{"formula": "AlCo2Si2", "sg": "P-3m1", "case": "[1-100]–[11-20] shear strain: +3.38%", "xc": "r²SCAN", "density of states within about 0.2 eV of the Fermi energy [states/eV per atom]": 0.285, "energy difference ΔE with respect to the unstrained lattice [meV per atom]": 5.302, "shear stress component [GPa]": 4.181}
{"formula": "Cu5Au2Al", "sg": "I4/mmm", "case": "on the lattice of Cu5Zn2Al", "xc": "vdW-DF3-opt2", "density of states within about 0.2 eV of the Fermi energy [states/eV per atom]": 0.271}
{"formula": "BiGd4S4Sb", "sg": "P4/mmm", "xc": "BEEF-vdW", "density of states within about 0.2 eV of the Fermi energy [states/eV per atom]": 0.615, "electron spin polarization in an energy window around EF [%]": 1.94, "maximum local spin moment [Bohr magnetons]": 6.737}
{"formula": "Mn5Ni", "sg": "Amm2", "case": "uniaxially strained by +3% along [010], zero transverse strain", "xc": "BEEF-vdW", "density of states within about 0.2 eV of the Fermi energy [states/eV per atom]": 1.391}